cubic indium oxide, complex formed by F at the O position and Zn at the In position (F_O–Zn_In), charge +1, spin 1/2, on the In site with 6 O at a mean 2.19 Å, about C1 symmetry, nucleus: O with 1 Zn at 2.05 Å and 3 In at 2.24 to 2.39 Å, 2.57 Å from the atom with the most spin by r²SCAN on HSE06 geometries => ¹⁷O quadrupolar coupling constant CQ -6.51 MHz, net spin within the atom's Voronoi cell 0.353 electrons
bare Ru(10-10) following hydrogen adsorption, 6.5 × 10¹⁴ cm⁻² H added, reaction H(g) → H(surface), 0.92 nm² cell by rev-vdW-DF2//r²SCAN+rVV10 (remark: r2SCAN+rVV10 missed its lab check; its electronic state is in doubt; r2SCAN+rVV10's magnetism here may be an artefact) => average ΔE of reaction over the coverage range from zero to the present coverage -3.00 eV
ZrSiO4 (I41/amd), La on Zr's site next to a vacancy of O, charge -2, spin 1/2, about Cs symmetry, nucleus: Zr with 7 O at 2.13 to 2.32 Å, with the most spin by r²SCAN on HSE06 geometries (remark: hardly checked against measurements for such a metal; much of the isotropic part may be the PAW potential's error; the isotropic part is numerically unsure by about 3 MHz; the orbital term is left out, and may be large; the isotropic part lacks core polarization; in a test radical the isotropic part was over 25% off the all-electron value) => ⁹¹Zr isotropic hyperfine coupling constant -10.5 MHz
Si(100)-(2×1) with one NH2 and one H coadsorbed on each dimer in a non-alternating arrangement along the row, surface Si atom (bonded to 2 Si, and to F and N of the adsorbate; 3.0 Å below the adsorbate-free surface's top heavy atom) beside reacted NF3 (split into N (on Si) and 3 × F (on Si)), coverage 0.85 per nm² by HSE06 ΔSCF on r²SCAN+rVV10 geometries (remark: other products may be lower) => Si 2p3/2 BE (vs. E_vac of the adsorbate-free surface, one-point calibration to experiment) 105.11 eV, Si 2p3/2 chemical shift referenced to the substrate's own Si 2p3/2 line 1.75 eV
6-fold site of α-AlF3(01-12), reaction AlBr* + F* + SiBr4(g) → AlBr2* + SiFBr3(g) at a top Al atom (originally bonded to 6 F), 1.92 nm² cell by HSE06-D3(BJ)//r²SCAN+rVV10 (remark: not checked against measurements; a state may be metastable) => ligand uptake energy (negative = exothermic) 0.36 eV
SiH4 on Si-precovered (13.4 nm⁻²) Ni-terminated δ-Ni2Si(100), b<a<c, 1.05 nm² cell by RPBE//rev-vdW-DF2 (remark: the same calculation in rev-vdW-DF2 missed its lab check on clean surfaces) => adsorption energy (negative values indicate binding) 0.15 eV
4H-silicon carbide (P6_3mc, hexagonal), complex formed by antisite C on the Si sublattice and O at the C position (C_Si–O_C), 4H polytype, charge +1, spin 1/2, on the hexagonal site of C and the quasi-cubic site of Si, about Cs symmetry, nucleus: C with 3 C at 1.56 to 1.57 Å, part of the defect and with the most spin by HSE => ¹³C Fermi contact term a 107 MHz, dipolar ¹³C hyperfine coupling constant T (A∥ = a_iso + 2T) 61.5 MHz, net spin within the atom's Voronoi cell 0.583 electrons, integrated s spin density inside the atomic PAW sphere 0.027 electrons, p contribution to the site's PAW-sphere spin magnetisation 0.334 electrons
amorphous Ga-Zn oxide (Ga:Zn = 1:5), O atom (bonded to 4 Zn; 2.20 Å from the defect) at interstitial H (charge +1; as a hydroxyl; nearest metals Zn at 2.3 Å, Zn at 2.5 Å, Zn at 2.5 Å, Zn at 2.6 Å and Zn at 2.7 Å) by LAK on r²SCAN geometries (remark: such values missed their lab check; a learned potential made the glass) => ¹⁷O quadrupole coupling C_Q (eQV_zz/h) -1.56 MHz
single Ru adatom on hydroxylated monoclinic HfO2(-111), with 2.3 terminal OH and 2.3 bridging OH per nm², unreacted with the surface by rev-vdW-DF2 (remark: the same calculation in r2SCAN+rVV10 missed its lab check; the intact adatom is only metastable) => energy required to remove the adatom from the surface to vacuum as a free atom 2.85 eV
CF2 adsorbed on the clean Nb(110) surface, coverage 0.81 per nm², intact by rev-vdW-DF2 (remark: the same calculation in r2SCAN+rVV10 missed its lab check; at best metastable, as a reacted form is lower in r2SCAN+rVV10) => E_ads (negative for stable adsorption) -2.53 eV
dissociation of adsorbed H2O to adsorbed OH and H on Rh(111) with 1.9 preadsorbed acetylacetonate ligands per nm², 1.57 nm² cell, acac: acetylacetonate by harmonic transition-state theory on r²SCAN+rVV10//rev-vdW-DF2 (remark: the same calculation in rev-vdW-DF2 missed its lab check on clean surfaces' barriers; the slab's lower magnetic state isn't used) => log10(k1/s⁻¹), forward step, T = 200 °C 3.4, log10(k1/s⁻¹), forward step, T = 300 °C 5.1, log10(k1/s⁻¹), forward step, T = 400 °C 6.3, log10 of the reverse rate constant in s⁻¹ at 300 °C, per site at unit coverages 5.8
H transfer to the surface (SiH4* → SiH3* + H*) on the Si-terminated (112) slab of tetragonal WSi2 with a preadsorbed W layer of 18.5 atoms nm⁻², 1.24 nm² cell by harmonic transition-state theory on r²SCAN+rVV10//rev-vdW-DF2 (remark: the same calculation in rev-vdW-DF2 missed its lab check on clean surfaces' barriers; the surface itself rearranges; the layer rearranges into a higher form than its reference, and a lower one may exist; the layer is metastable; only an estimate, as no saddle converged) => log10 of the reactive sticking coefficient at 300 °C 0.0
BN (F-43m), vanadium (V, which isn't a vacancy) on B's site, net spin 0 μB at charge +2 and 1 μB at charge +1 by r²SCAN (remark: such values missed their lab check) => ΔE_rel at q = +2, initial geometry q = +1 0.48 eV, dimensionless Huang–Rhys coupling constant S for the defect relaxing in charge state +2 from its charge +1 geometry 4.2, 1D effective phonon energy ħΩ, charge +2, +2/+1 CCD 101 meV, ΔE_rel at q = +1, initial geometry q = +2 0.52 eV, dimensionless Huang–Rhys coupling constant S for the defect relaxing in charge state +1 from its charge +2 geometry 4.4, 1D effective phonon energy ħΩ, charge +1, +2/+1 CCD 107 meV
GaAlSb2 (P-4m2), Zr on Al's site, an ordered alloy by r²SCAN+rVV10 => Bader charge on Zr for defect charge state q = +1 1.57 e, Bader charge on Zr for defect charge state q = 0 1.42 e
alpha-quartz silica, Bi at the Si position (Bi_Si), charge 0, spin 1/2, about C1 symmetry, nucleus: Si with 4 O at 1.59 to 1.63 Å, 1.62 Å from the atom with the most spin by r²SCAN on HSE06 geometries (remark: the isotropic part lacks core polarization) => ²⁹Si a_iso 8.77 MHz, anisotropic part b of the silicon-29 hyperfine interaction (where A∥ = a + 2b) -1.16 MHz
rutile tin dioxide, As at the O position (As_O), charge +3, As relaxed off the site, like an interstitial beside a vacancy, no free-carrier scattering, 1e20 defects/cm³, averaged over directions by r²SCAN + T-matrix and Boltzmann transport (remark: this method missed its lab check on dopants that give free carriers; the defect's scattering is probably a little low) => lattice thermal conductivity (T = 300 K, boundary mean free path Λb = 20 nm) 7.79 W/(m K), lattice thermal conductivity (T = 300 K, boundary mean free path Λb = 100 nm) 11.4 W/(m K), lattice thermal conductivity (T = 300 K, boundary mean free path Λb = 1000 nm) 15.7 W/(m K)
a-Ga-Zn-O (cation ratio Ga:Zn = 1:2), O atom (neighbours Ga at 1.82 Å (which has 4 O), Zn at 1.95 Å (4 O), Zn at 1.96 Å (4 O)), defect-free, quenched sample 5 by HSE06 ΔSCF on r²SCAN geometries (remark: not checked against measurements; a learned potential made the glass) => XPS chemical shift ΔEb of the O 1s level relative to its mean in the defect-free film 0.04 eV
a-InGaZnO (In:Ga:Zn = 5:1:6), O atom (bonded to 1 In and 3 Zn; 3.49 Å from the defect) (the lower in coupling of 2 such) at an O vacancy with one H 3.7 Å away (charge -1; as H on metal; the missing O was bonded to 2 In and 2 Zn; the metals nearest to the vacant site are Zn at 1.8 Å, In at 2.0 Å, Zn at 2.3 Å, In at 2.7 Å and In at 3.4 Å) by r²SCAN (remark: such values missed their lab check; a learned potential made the glass; it may ionize in a larger cell; metals trap two of the electrons, and in HSE06 such forms are almost never as stable as charge +1) => ¹⁷O quadrupole coupling C_Q (eQV_zz/h) 1.41 MHz, asymmetry parameter of the nuclear quadrupole interaction 0.48
protonolysis reaction TiBr3F(g) + HF(g) → TiBr2F2(g) + HBr(g) by ωB97M-V//ωB97X-D3(BJ) (remark: this method missed its lab check on transition metals' reaction enthalpies) => reaction enthalpy ΔHr (298 K) -30.7 kJ mol⁻¹, Gibbs free energy of reaction at 100 °C and 1 bar -34.4 kJ mol⁻¹, Gibbs free energy of reaction at 200 °C and 1 bar -35.7 kJ mol⁻¹, Gibbs free energy of reaction at 300 °C and 1 bar -37.0 kJ mol⁻¹, Gibbs free energy of reaction at 400 °C and 1 bar -38.4 kJ mol⁻¹
otherwise H-covered Si0.25Ge0.75(001)-2×1, band of the scissor of BH2 bonded to two Si (one mode per cell) at the reacting site after the step B2H6(g) → BH3* + BH3(g) (at the two atoms of one dimer (bare Si and bare Si)), 2.5 nm² cell by rev-vdW-DF2 (remark: not checked against measurements; the product may have lower forms) => IR intensity per cell with the field normal to the surface 13 km/mol
amorphous InGaZnO4 quenched at 270 K/ps, O atom (bonded to 2 Ga and 1 Zn; 2.99 Å from the defect) at an O vacancy with one H 3.5 Å away (charge -1; as H on metal; the missing O was bonded to 1 In and 3 Zn; the metals nearest to the vacant site are In at 1.6 Å, In at 1.8 Å, Zn at 2.0 Å, Zn at 3.6 Å and In at 3.9 Å) by r²SCAN (remark: not checked against measurements; a learned potential made the glass; metals trap two of the electrons, and in HSE06 such forms are almost never as stable as charge +1; includes a lasting rearrangement of the glass; without the cell's charged background, about 0.2 eV higher per unit of positive charge; with the core hole its sign may differ) => initial-state O 1s binding energy relative to the average for oxygen in the defect-free film 0.49 eV, initial-state O 1s core-level binding energy shift relative to the same atom in the defect-free structure -0.08 eV
fluorine substituting for oxygen in amorphous indium gallium zinc oxide (In:Ga:Zn = 3:2:1), at an O site originally bonded to Ga at 1.82 Å, Zn at 1.88 Å, In at 2.14 Å by HSE (remark: a learned potential made the glass; not checked against measurements; one site in one model) => Fermi level, counted upwards from the conduction band minimum, at which the ion takes two electrons and parts into a neutral O vacancy and a distant ion (charge +1) 0.54 eV
[Pb(CH2N5)(OH)(H2O)3] (solvent: water), roughly square pyramidal, singlet, ligand bound by 1 ring N; ligand, in any protonation state: 5-aminotetrazolate by ωB97M-V/SMD//B3LYP-D4 with 12 explicit outer waters => Σq_IAO(outer H2O) -0.24 e
conversion of S(O)2(OH)(OOH) and SiH2(OH)(SiH3) to H2SO4 and SiH2(OH)(OSiH3) in an aqueous medium, undissociated molecules at 1 mol/L in pure water, no explicit solvent by r²SCAN-D4/SMD//B3LYP-D4 (remark: checked against only a few measurements) => ΔG at 25 °C -540.0 kJ mol⁻¹